DFT results

DFT-PBEsol predicts that a single Sn adatom at an A step (with a square microfacet) of Rh(111) has a nearest-neighbour distance to Rh at the foot of the step of 2.69 angstrom, a Bader atomic charge at the step foot of 0.54 e and a Hirshfeld local magnetic moment magnitude at the bottom of the step of 0.00 Bohr magnetons.